DFT results

At the r2SCAN-L level, Pt substituting for Pd (site 2 of 3) in Zr3Pd4 (space group R-3) (1 in 16) (remark: doubtful: it includes the strain energy of another functional's geometry) shows a substitution energy E_sub of -0.67 eV. At the DFT-PBEsol level, a neutral C interstitial in Pt9Zn2Sn (space group P4/mmm) (24-atom cell) shows a mean density of states in a window of roughly ±0.4 eV centred on EF of 0.523 states/eV per atom. According to DFT-r2SCAN, a neutral phosphorus-on-arsenic antisite defect in Y₆As₂PTe₃ (space group No. 2) (36-atom supercell) has a mean radial displacement of the defect's first coordination shell (positive outward) of -0.061 Å and a maximum atomic displacement in the host lattice of 0.068 Å. According to DFT-HSE06, Rh₂Sb (1 0 0) (space group No. 62) (film thickness 8.5 Å) has a WF of 4.38 eV. At the DFT-r2SCAN level, BaZn₂Al (11-20) (space group No. 166) (film thickness 6.6 Å) shows a WF of 3.22 eV. At the HSE06+D3 level, a two-dimensional crystal of Sb₂SeTe₂ (space group No. 11) (1 layer thick) shows a cleavage energy of 0.24 J/m2. According to DFT-PBEsol, Zr₂Rh₂In (space group No. 127) has a volume of 18.3 A^3/atom. At the MACE-MPA-0 (machine-learned potential) level, Cs substituting for Ba in Ba2Se3 (space group Cmc21) (1 in 12) shows a substitution energy E_sub of 2.08 eV. According to r2SCAN+rVV10, Hf2ZrSnS8 (space group C2/m) has an average distance between S and its 3 nearest neighbours of 2.558 Å. At the PBEsol+DMFT level, a titanium atom occupying a lutetium lattice site (8-fold site) in Lu₅Sn₃ (space group No. 193) (doped with 10% titanium) shows a largest paramagnetic-state d-shell local moment at long times of 0.713 μB and a maximum equal-time d-shell moment of 1.779 μB. At the DFT-HSE06 level, Ba₃ZnNi₂O₆ (space group No. 5) shows a magnetization M of 0.33 μB/atom. At the HSE12s level, a neutral Si vacancy (site 1 of 3) in Zr2RhPt3Si4 (space group P-4m2) (40-atom cell) shows a mean density of states in a window of roughly ±0.4 eV centred on EF of 0.254 states/eV per atom. According to PET-OMat-S (machine-learned potential), CaMnOS (space group No. 36) (remark: not the ground state; without LO-TO splitting) has a highest-frequency Γ mode without LO–TO splitting of 494 cm-1. According to DFT-PBEsol, Au₂CuZn₄ (space group No. 166) has a volume of 15.5 A^3/atom. At the DFT (LDA) level, a (110) surface slab of Pt₃Pd₂ (approx. thickness: 8 Å, orientation: {100} (parent cubic basis), substitution: Au for outermost Pd) shows a mean density of states in a window of roughly ±0.2 eV centred on EF of 1.527 states/eV per atom. At the SOGGA level, BaCuNiP4 (space group I-4m2) shows a volume of 17.5 A^3/atom. At the DFT-r2SCAN level, the (100) surface of BaMg3Ga2 (space group C2/m) (7.7 Å film) shows a surface formation energy of 0.70 J/m2. According to DFT-HSE06, Ba₄Sr₄Ca₅ (1 0 0) (space group No. 87) (film thickness 22.2 Å) has a WF of 2.35 eV. At the r2SCAN-L level, the neutral platinum vacancy (site 2 of 3) in Pt₅PdTe₁₂ (space group No. 12) (36-atom supercell) shows a mean density of states in a window of roughly ±0.4 eV centred on EF of 0.402 states/eV per atom. At the DFT-r2SCAN level, a zinc atom occupying a nickel lattice site in CaYNi₂As₂ (space group No. 194) (site fraction 1/12) shows a lattice constant a of 4.029 Å, a length of lattice vector c of 16.11 Å, a ⟨d⟩ from the doped site to its 3 NNs of 2.396 Å and a volumetric strain based on volume per atom of 0.716 %. At the MS-PBEl level, a silver atom occupying a nickel lattice site in SrNiAl₂ (space group No. 160) (doped with 12.5% silver) shows a mean density of states in a window of roughly ±0.4 eV centred on EF of 0.563 states/eV per atom. According to DFT-r2SCAN, a manganese atom occupying a nickel lattice site in Ti₂Ni₂Zn₃ (space group No. 166) (site fraction 1/8) has a mean density of states in a window of roughly ±0.4 eV centred on EF of 0.510 states/eV per atom. At the DFT-PBEsol level, the (110) surface of Sc2CuSe (space group Cmcm) (10.8 Å film) shows a surface formation energy of 1.39 J/m2. At the WC level, TiAl₂Cu₂ (space group No. 166) (remark: doubtful: it includes the strain energy of another functional's geometry) shows a formation energy from the elements of -0.19 eV per atom.